With r²SCAN, we obtain for CoIr3 [I4/mmm, No. 139] a density of 19.46 g/cm³, an energy above competing phases of 3 meV/atom, a cohesive energy of 6.52 eV/atom and a states at Fermi level of 0.73 per eV per atom. With r²SCAN, we obtain for Li3Cd2SbO6 [Fddd, No. 70] a density of 5.89 g/cm³, an energy above competing phases of 28 meV/atom and a cohesive energy of 3.94 eV/atom. Calculations on cesium hexafluorotantalate [R-3, No. 148] with r²SCAN yield a density of 4.90 g/cm³, an energy above competing phases of -64 meV/atom and a cohesive energy of 5.28 eV/atom. With r²SCAN, we obtain for Zr4CuAl7 [R-3m, No. 166] a density of 4.96 g/cm³, an energy above competing phases of -17 meV/atom, a cohesive energy of 4.92 eV/atom and a states at Fermi level of 0.45 per eV per atom. With r²SCAN, we obtain for TaW4C5 [Amm2, No. 38] a density of 15.28 g/cm³, an energy above competing phases of 95 meV/atom, a cohesive energy of 7.97 eV/atom and a states at Fermi level of 0.29 per eV per atom. With r2SCAN+rVV10, we obtain for CsNi27Ge9Te18 [P-6m2, No. 187] a density of 6.17 g/cm³, an energy above competing phases of 52 meV/atom, a cohesive energy of 4.15 eV/atom and a states at Fermi level of 0.50 per eV per atom. Calculations on K3Cu2Au11 [P21/m] with r²SCAN yield a density of 11.91 g/cm³, an energy above competing phases of 38 meV/atom, a cohesive energy of 3.20 eV/atom and a states at Fermi level of 0.22 per eV per atom. With r²SCAN, we obtain for La6Th2Ru13Os3 [R-3m, No. 166] a density of 11.62 g/cm³, an energy above competing phases of 39 meV/atom, a cohesive energy of 6.08 eV/atom and a states at Fermi level of 0.81 per eV per atom. With GGA-PBEsol, we obtain for Sc6Ta3C6S2Br [P-3m1, No. 164] a density of 7.05 g/cm³, an energy above competing phases of -5 meV/atom and a states at Fermi level of 0.26 per eV per atom. Calculations on Ca2PaN3 [C2/c, No. 15] with r²SCAN yield a density of 6.36 g/cm³, an energy above competing phases of -117 meV/atom and a cohesive energy of 5.83 eV/atom. Calculations on La2Tm3Ru2 [C2/c] with r²SCAN yield a density of 8.85 g/cm³, an energy above competing phases of 0 meV/atom and a states at Fermi level of 0.90 per eV per atom. With r²SCAN, we obtain for TaPt6Cu2 [P-31m] a density of 18.36 g/cm³, an energy above competing phases of 150 meV/atom, a cohesive energy of 5.85 eV/atom and a states at Fermi level of 0.56 per eV per atom. With r²SCAN, we obtain for Dy3NpO8 [I4/mmm] a density of 9.60 g/cm³ and an energy above competing phases of 12 meV/atom. Calculations on CsSc4O2N3 [P63/mmc, No. 194] with r2SCAN+rVV10 yield a density of 4.92 g/cm³ and a cohesive energy of 6.27 eV/atom. With r2SCAN+rVV10, we obtain for SbP4O12 [P-1, No. 2] a density of 3.25 g/cm³, an energy above competing phases of 55 meV/atom and a cohesive energy of 5.08 eV/atom. With GGA-PBEsol, we obtain for Rh5AgSn2 [I41/amd, No. 141] a density of 11.69 g/cm³, an energy above competing phases of 45 meV/atom and a states at Fermi level of 0.62 per eV per atom.